H-terminated Si(110) (one H per top Si atom) with 4.8 H per nm² replaced by F, reaction H(surface) + HF(g) → F(surface) + H2(g), 1.25 nm² surface cell / RPBE//r2SCAN+rVV10 (remark: r2SCAN+rVV10 missed its lab check on metals) / mean reaction energy (from zero up to this coverage) -0.82 eV / mean reaction energy (from 2.4 per nm² up to this coverage) -0.81 eV
gaseous CrOF3⁻, triplet, anion of: trifluorooxochromium / ωB97X-D3(BJ) / Hirshfeld charge on the Cr atom 0.62 e / Hirshfeld charge on the O atom -0.46 e / Hirshfeld charge on each F atom -0.39 e / Hirshfeld spin population on the Cr atom 1.87 / Hirshfeld spin population on the O atom -0.05 / Hirshfeld spin population on each F atom 0.06
Ag single atom + V_Se(top) + V_Se(bottom), same column, in free-standing 1H-WSe₂ monolayer / rev-vdW-DF2 on r2SCAN+rVV10 geometries (remark: not checked against measurements) / barrier to pass through the sheet from where it lands 3.21 eV
isolated neutral Zn–Br atom pair, lowest electronic state found, unrestricted calculation / scalar-relativistic r2SCAN / net number of unpaired spins (0.25 Å apart) 1 / net number of unpaired spins (0.3 Å apart) 1 / net number of unpaired spins (0.35 Å apart) 1 / net number of unpaired spins (0.4 Å apart) 1 / net number of unpaired spins (0.45 Å apart) 3 / net number of unpaired spins (0.5 Å apart) 1
amorphous SiO₂ surface model (OH coverage = 4.1 nm⁻²), band of the rock of CH3 bonded to Si (the highest in wavenumber of 3 such; 2 modes per cell) at the reacting site before the step O-H* + O-SiMe2(NMe2)* → (O)2SiMe2* + HNMe2 (earlier: SiMe2(NMe2)2 binds at O-H and loses NMe2 as HNMe2), cell area 1.5 nm² / rev-vdW-DF2 (remark: not checked against measurements; one small patch, and a learned potential made the glass) / infrared intensity (per cell, field normal to the surface) 39 km/mol
reaction ScCp3(g) + 5/2 [AlI3]2(g) + 8 H2(g) → Al3Sc(s) + 2 AlCp(g) + CpH(g) + 15 HI(g) / optB88-vdW//rev-vdW-DF2 (remark: this method missed its lab check, putting depositions too far uphill) / electronic reaction energy 20.06 eV / reaction free energy with each gas at 1 bar (200 °C) 14.63 eV / reaction free energy with each gas at 1 bar (300 °C) 13.62 eV / reaction free energy with each gas at 1 bar (400 °C) 12.64 eV
isolated neutral Cd–Sb atom pair, lowest state found, a positive value means Sb is the positive end of the dipole / scalar-relativistic r2SCAN / dipole moment (0.35 Å apart) -0.33 D / dipole moment (0.4 Å apart) -0.47 D / dipole moment (0.45 Å apart) -0.72 D / dipole moment (0.5 Å apart) -0.78 D / dipole moment (0.6 Å apart) 0.43 D / dipole moment (0.7 Å apart) 0.56 D
Si₃N₄ glass, one N2 molecule, lowest-energy site in one cell, centered 2.63 Å from the nearest atom of the pristine glass, shortest N–N contact 2.55 Å / r2SCAN on r2SCAN+rVV10 geometries (remark: not checked against measurements; a learned potential made the glass; for the intact gas, which may also react with the glass) / solution energy (from the free gas, negative if bound) 1.40 eV
single Sr atom inserted into an amorphous SiN:H network with 20 at.% H, defect charge +2, E_F at mid-gap, mean over cells (lowest-energy site in each) / r2SCAN (remark: not checked against measurements; the glass is a bond-switching model; the guest binds to a flaw of the glass in some cells) / solution energy (against bulk Sr) -1.61 eV / solution energy (against a free Sr atom) -3.44 eV
gas-phase dissociative electron attachment e⁻ + SeMe(NCO) → Se(NCO) + CH3⁻ / B2GP-PLYP-D3(BJ)//ωB97X-D3(BJ) (remark: not checked against measurements) / thermochemical threshold energy at 0 K 2.58 eV
gas-phase ion-pair formation e⁻ + SiMe2(vinyl) → SiMe2⁺ + C2H3⁻ + e⁻ / ωB97M-V//ωB97X-D3(BJ) (remark: not checked against measurements) / thermochemical threshold energy at 0 K 10.04 eV
gaseous [BeMe2]2 / PBE0-D3(BJ) / dipole moment 1.77 D / HOMO energy -7.60 eV / computed HOMO-LUMO gap 7.16 eV / zero-point energy 385.9 kJ/mol / standard entropy at 298 K 406 J/(mol K) / harmonic wavenumber of the strongest infrared band 922 cm-1